First-principles data

| compound | space group | case | method | remark | result |
|---|---|---|---|---|---|
| α-quartz SiO₂ | P3₂21 | Ge at the Si position neighboring C at the Si position (GeSi–CSi), charge -1, spin 1/2, about C1 symmetry, nucleus: O with 1 C at 1.40 Å and 1 Si at 1.62 Å, 4.07 Å from the atom with the most spin | PBEsol on HSE06 geometries | this charge is never the stable one | Fermi contact hyperfine coupling a_iso of ¹⁷O -19.4 MHz; axial component of the ¹⁷O hyperfine tensor, (A∥ − A_iso)/2 -3.63 MHz; electric quadrupole interaction constant eQV_zz/h of O-17 -9.26 MHz; atomic spin population (Voronoi partitioning) 0.022 electrons |
| monoclinic HfO₂ | P2₁/c | Ta interstitial (Taᵢ), charge +2, spin 1/2, about C1 symmetry, nucleus: O with 4 Hf at 2.15 to 2.46 Å, 1 Ta at 2.39 Å and 1 O at 2.41 Å, 2.39 Å from the atom with the most spin | r2SCAN on HSE06 geometries | in a test radical the isotropic part was over 25% off the all-electron value | Fermi contact hyperfine coupling a_iso of ¹⁷O -12.5 MHz; axial component of the ¹⁷O hyperfine tensor, (A∥ − A_iso)/2 -1.12 MHz |
| α-Al₂O₃ | - | Cu interstitial (Cuᵢ), charge 0, spin 1/2, about C1 symmetry, nucleus: O with 4 Al at 1.87 to 2.00 Å, 1.89 Å from the atom with the most spin | DD-PBE0 on HSE06 geometries | this charge is never the stable one | Fermi contact hyperfine coupling a_iso of ¹⁷O -29.6 MHz; axial component of the ¹⁷O hyperfine tensor, (A∥ − A_iso)/2 -2.47 MHz; electric quadrupole interaction constant eQV_zz/h of O-17 2.87 MHz; atomic spin population (Voronoi partitioning) 0.017 electrons |